DFT results

gaseous Ge(CH2Ph)Cl3 / PBE0-D3(BJ) / d_Ge-C (central atom-ligand bond): 1.944 angstrom / d_Ge-Cl (central atom-ligand bond): 2.138 angstrom / intrinsic atomic orbital partial charge on the central germanium: 1.03 e / net Bader charge on the Ge center: 1.84 e